[our DFT code (LDA, rigid bands)] F|Si3|CN at +2% strain with 20×10¹² electrons per cm²: energy-gap Stark shift = 12 meV, gate electrode voltage = 0.283 V, CET = 1.83 nm
[our DFT code (LDA, rigid bands)] Br/Ge₁Si₁/H stack (1% compressive strain, 1.5E13 electrons/cm²): energy-gap Stark shift = 70 meV
[our DFT code (LDA, rigid bands)] CH3|Ge2|Cl at +0.8% strain with 6×10¹² holes per cm²: energy-gap Stark shift = -24 meV
[our DFT code (LDA, rigid bands)] H|Si2Ge1|F at −2.3% strain with 15×10¹² electrons per cm²: energy-gap Stark shift = -95 meV
[VASP (PBE, rigid bands)] H|Si1Ge2Si1|CH3 at +1.6% strain with 21×10¹² electrons per cm²: energy-gap Stark shift = -22 meV, gate electrode voltage = 2.70 V, CET = 1.80 nm
[our DFT code (LDA, rigid bands)] H|Ge1Si1|CH3 at −3% strain with 6×10¹² holes per cm²: energy-gap Stark shift = 53 meV